First-principles data

HSE06 with r²SCAN's spin-orbit shift gives a vertical PtTe2/MoxW1−xSe2 (x = 0.75) heterostructure of monolayers a calculated E_g(Mo0.75W0.25Se2) of 1.78 eV and a calculated E_g(PtTe2) of 0.646 eV.
r²SCAN+rVV10 predicts that orthorhombic ZnCl2(010) on top of rhombohedral LiRhO2(10-14) has a work of separation W_sep of 0.903 J m-2, a shortest interatomic distance across the interface of 2.00 angstrom and an interfacial dipole of 1.65 eV.
r²SCAN+rVV10 predicts that hexagonal MoP(10-11) on top of tetragonal TlSe(211) (remark: this method failed a lab check: work of separation) has a work of separation W_sep of 2.23 J m-2.
r²SCAN+rVV10 predicts that hexagonal Re(0001) on top of rhombohedral B6P(10-11) has a shortest interatomic distance across the interface of 2.26 angstrom and an interfacial dipole of -0.597 eV.
r²SCAN+rVV10 gives tetragonal AgAuF4(100) on top of anosovite-type Ta3N5(110) a work of separation W_sep of 1.04 J m-2, a shortest interatomic distance across the interface of 1.96 angstrom and an interfacial dipole of 1.20 eV.
r²SCAN+rVV10 predicts that Fm-3m NiSi2(110) on F-43m BP(110) has a shortest interatomic distance across the interface of 2.02 angstrom and an interfacial dipole of -0.475 eV.
r²SCAN predicts that Ba2Bi2O5 (space group P21/c) has a net magnetization of 0.00 μB per atom.
r²SCAN+rVV10 with HSE06 band edges predicts that cubic HfN(100) on top of rhombohedral Sr2NI(10-11) (remark: this method failed a lab check: a barrier's change between two metals on one substrate) has an electron Schottky barrier of 1.20 eV and a hole Schottky barrier of 1.60 eV.
r²SCAN+rVV10 gives Pd(001)/rock salt-type SrO(001) (remark: this method failed a lab check: a work of adhesion's change between two substrates) a work of separation W_sep of 1.16 J m-2, a W_adh (upper limit 2 × metal surface energy) of 1.16 J m-2 and a contact angle (CA) of 117 °.
r²SCAN+rVV10 gives Pb(111)/zircon-type ZrSiO4(100) (remark: this method failed a lab check: a work of adhesion's change between two substrates) a work of separation W_sep of 0.450 J m-2, a W_adh (upper limit 2 × metal surface energy) of 0.445 J m-2 and a contact angle (CA) of 92.5 °.
r²SCAN+rVV10 with HSE06 band edges gives orthorhombic Ag2BaSnS4(001) covered by cubic BeS(100), fit 2 a valence band step from Ag2BaSnS4 to BeS of -1.65 eV and a conduction band step from Ag2BaSnS4 to BeS of 1.11 eV.
r²SCAN+rVV10 with HSE06 band edges gives P63/m Si3N4(10-10) on Fm-3m PbS(100) a valence band step from PbS to Si3N4 of -2.36 eV and a conduction band step from PbS to Si3N4 of 2.98 eV.
r²SCAN+rVV10 with HSE06 band edges predicts that Fm-3m PbSe(110) on Pnma LaLuO3(001) has a valence band step from LaLuO3 to PbSe of 2.01 eV and a conduction band step from LaLuO3 to PbSe of -4.24 eV.
r²SCAN with HSE06 band edges predicts that Cu3Hf on amorphous Al2O3 (remark: a learned potential made the glass; doubtful) has a hole Schottky barrier of 4.33 eV.
a dielectric-dependent hybrid with spin–orbit coupling gives β-(AlxGa1−x)2O3 (x = 0.375)/β-Ga2O3, strained to β-Al0.25In0.25Ga1.5O3 (010) a conduction band step from β-Al0.75Ga1.25O3 to β-Ga2O3 of -0.718 eV, a calculated E_g(β-Al0.75Ga1.25O3) of 5.65 eV and a calculated E_g(β-Ga2O3) of 4.92 eV.
r²SCAN+rVV10 gives cubic CoSi2(110) on top of hexagonal AlN(11-20) (remark: this method failed a lab check: work of separation) a work of separation W_sep of 2.38 J m-2.